{"formula": "BeZn2S3", "sg": "P3m1", "xc": "PET-MAD-S 1.6 (machine-learned potential)", "VRH shear modulus G [GPa]": 41.40, "E_Hill [GPa]": 106.0, "C11 [GPa]": 139.4, "C12 [GPa]": 51.95, "C13 [GPa]": 43.41, "C33 [GPa]": 167.0}
{"formula": "TaWMo3P5", "sg": "P3m1, trigonal", "xc": "PET-OMat-S (machine-learned potential)", "VRH shear modulus G [GPa]": 138.7, "E_Hill [GPa]": 341.4, "C11 [GPa]": 325.5, "C12 [GPa]": 111.6, "C13 [GPa]": 145.2, "C33 [GPa]": 502.2}
{"formula": "MgZn2Cd3O6", "sg": "C2", "xc": "SevenNet-0+D3(BJ) (machine-learned potential)", "VRH shear modulus G [GPa]": 25.66, "E_Hill [GPa]": 71.65, "ω_max(Γ) of the simulation cell [cm-1]": 499.7, "ΔH_mix relative to MgZn5O6 (C2) and MgCd5O6 (C2) [meV atom⁻¹]": 15.83}
{"formula": "Mo3Co3SnGeSi2", "sg": "Pm", "xc": "PET-OMat-S (machine-learned potential)", "VRH shear modulus G [GPa]": 44.94, "E_Hill [GPa]": 124.2, "ω_max(Γ) of the simulation cell [cm-1]": 485.4, "Poisson's ratio (Voigt–Reuss–Hill average)": 0.382, "v_L (polycrystal) [km s⁻¹]": 5.415, "transverse wave speed c_T in a polycrystalline solid [km s⁻¹]": 2.369}
{"formula": "Al4PAs2Sb", "sg": "R3m, rhombohedral", "xc": "MACE-MPA-0 (machine-learned potential)", "VRH shear modulus G [GPa]": 32.68, "E_Hill [GPa]": 85.68, "C11 [GPa]": 125.5, "C12 [GPa]": 53.19, "C13 [GPa]": 46.72, "C33 [GPa]": 135.4}
{"formula": "Ag5CuSn2", "sg": "P21/m, monoclinic", "xc": "MACE-MPA-0 (machine-learned potential)", "VRH shear modulus G [GPa]": 17.37, "E_Hill [GPa]": 48.04, "Poisson's ratio (Voigt–Reuss–Hill average)": 0.383}
{"formula": "CdHg3Te4", "sg": "P-43m, cubic", "xc": "Stillinger-Weber (force field)", "VRH shear modulus G [GPa]": 15.72, "E_Hill [GPa]": 41.96, "ΔH_mix relative to HgTe (F-43m) and CdTe (F-43m) [meV atom⁻¹]": 0.013, "Poisson's ratio (Voigt–Reuss–Hill average)": 0.335, "v_L (polycrystal) [km s⁻¹]": 2.901, "transverse wave speed c_T in a polycrystalline solid [km s⁻¹]": 1.445}
{"formula": "Zn2HfGeO6", "sg": "R3, rhombohedral", "xc": "MACE-MPA-0 (machine-learned potential)", "VRH shear modulus G [GPa]": 85.59, "E_Hill [GPa]": 218.9, "ω_max(Γ) of the simulation cell [cm-1]": 708.8, "Poisson's ratio (Voigt–Reuss–Hill average)": 0.279, "v_L (polycrystal) [km s⁻¹]": 6.191, "transverse wave speed c_T in a polycrystalline solid [km s⁻¹]": 3.430}
{"formula": "Y3ScCu4", "sg": "Im-3m", "xc": "PET-MAD-S 1.6 (machine-learned potential)", "VRH shear modulus G [GPa]": 35.20, "E_Hill [GPa]": 90.93, "ω_max(Γ) of the simulation cell [cm-1]": 185.3, "ΔH_mix relative to YCu (Pm-3m) and ScCu (Pm-3m) [meV atom⁻¹]": 19.51}
{"formula": "Au", "sg": "Fm-3m", "xc": "MACE-MPA-0 (machine-learned potential)", "VRH shear modulus G [GPa]": 19.48, "E_Hill [GPa]": 55.75, "C11 [GPa]": 151.0, "C12 [GPa]": 127.2, "C44 [GPa]": 27.16, "experiment": "shear modulus 28.5 GPa (fcc), Young's modulus 80 GPa (fcc, 298 K), C11 192.9 GPa (fcc, single crystal, 298 K), C12 157 GPa (single crystal, 298 K, adiabatic), C44 42 GPa (fcc)"}
{"formula": "Si3GeC4", "sg": "P-43m, cubic", "xc": "CHGNet 0.3.0 (machine-learned potential)", "VRH shear modulus G [GPa]": 49.36, "E_Hill [GPa]": 135.1, "ΔH_mix relative to SiC (F-43m) and GeC (F-43m) [meV atom⁻¹]": -16.25, "Poisson's ratio (Voigt–Reuss–Hill average)": 0.369, "empirical Vickers hardness estimate [GPa]": 7.453, "v_L (polycrystal) [km s⁻¹]": 7.784}
{"formula": "Fe2NiC", "sg": "Cc", "xc": "PET-OMat-S (machine-learned potential)", "VRH shear modulus G [GPa]": 72.54, "E_Hill [GPa]": 194.2, "ω_max(Γ) of the simulation cell [cm-1]": 634.0, "ΔH_mix relative to Ni3C (R-3c) and Fe3C (R-3c) [meV atom⁻¹]": 29.04}